Calculated properties

We ran r2SCAN meta-GGA on an O atom (bonded to 1 In, 1 Ga and 1 Zn; 3.44 Å from the defect) at an O vacancy holding one H (charge -1; as H on metal; the missing O was bonded to 1 In and 2 Ga; nearest metals Ga at 1.5 Å, In at 1.6 Å, Ga at 2.3 Å, Ga at 3.3 Å and Zn at 3.6 Å) in amorphous oxide with a metal composition of In:Ga:Zn = 1:4:1 (remark: such values missed their lab check; a learned potential made the glass; metals trap two of the electrons, and in HSE06 such forms are almost never as stable as charge +1) and found that its NQCC C_Q for ¹⁷O is 3.96 MHz and its quadrupolar asymmetry parameter η_Q is 0.53.
When an O atom (bonded to 4 In at 2.17 to 2.33 Å) in amorphous oxide with a metal composition of In:Ga:Zn = 10:1:1 (no defects, quench #1) is calculated with HSE06 on r2SCAN geometries (remark: such values missed their lab check; a learned potential made the glass), the NQCC C_Q for ¹⁷O is -2.95 MHz.
When an O atom (bonded to 1 In, 1 Ga and 2 Zn at 1.86 to 2.44 Å) in amorphous InGaZnO4 generated with a cooling rate of 270 K/ps (no defects, quench #7) is calculated with r2SCAN meta-GGA (remark: such values missed their lab check; a learned potential made the glass; the sign means little, as η is near 1), the NQCC C_Q for ¹⁷O is 2.83 MHz and the quadrupolar asymmetry parameter η_Q is 0.93.
When an O atom (bonded to 2 In and 1 Zn; 3.35 Å from the defect) at interstitial H (charge -1; as H on metal; nearest metals Zn at 1.7 Å, Zn at 1.7 Å, In at 2.7 Å, In at 3.2 Å and Zn at 3.4 Å) in amorphous oxide with a metal composition of In:Ga:Zn = 2:1:2 is calculated with HSE06 on r2SCAN geometries (remark: such values missed their lab check; a learned potential made the glass; usually not the lowest form at this charge), the NQCC C_Q for ¹⁷O is 4.66 MHz.